Calculated properties

According to HSE06 on r²SCAN+rVV10 geometries, an unsupported (100) nanosheet comprising 6 cationic layers of orthorhombic Pbcn-Hf0.5Zr0.5O2 (Miller indices referred to a 4.9 × 5.7 × 5.2 Å cell, alternating Hf and Zr planes, 2 H2O adsorbed per 30 Å² cell on each surface) (remark: the same calculation in r2SCAN+rVV10 missed its lab check) has a surface energy per unit area (mean of both faces, relative to the crystal and free H2O at 0 K) of 0.00 J m-2 and an average adsorption energy E_ads per H2O molecule, referenced to the clean slab (negative if favourable) of -1.738 eV.

At the LDA on r²SCAN+rVV10 geometries level, a free-standing HfO2 slab (parent phase: monoclinic P21/c, orientation: (010), cation layers: 5) (without adsorbed species) (remark: not checked against measurements; it may have no barrier to the lower form; only metastable) shows a surface energy per unit area (mean of both faces) of 2.09 J m-2, a ΔE vs. bulk monoclinic (P21/c) of 686.7 meV per cation and an absolute vacuum-level difference between the two surfaces of 0.04 eV.

According to r²SCAN+rVV10, a free-standing (010) slab of antipolar orthorhombic (Pbca) ZrO2 with 6 cation layers (10.1 × 5.3 × 5.1 Å cell setting, +1.5% equibiaxial strain, adsorbate-free) (remark: not checked against measurements) has a surface energy per unit area (mean of both faces, relative to the equally strained crystal) of 1.83 J m-2, an E_rel (ref. bulk m-phase, P21/c, at zero strain) of 541.0 meV per cation, a bulk energy difference ΔE (equally strained parent crystal minus unstrained monoclinic P21/c) of 39.8 meV per cation and an absolute vacuum-level difference between the two surfaces of 0.00 eV.

According to r²SCAN+rVV10, free-standing TiO2(001) (α-PbO2-type parent phase, Pbcn, No. 60, thickness of 4 cation layers) (bare slab, Miller indices for a 4.5 × 5.5 × 4.9 Å cell) (remark: not checked against measurements) has a surface energy per unit area (mean of both faces) of 1.51 J m-2 and an absolute vacuum-level difference between the two surfaces of 0.00 eV.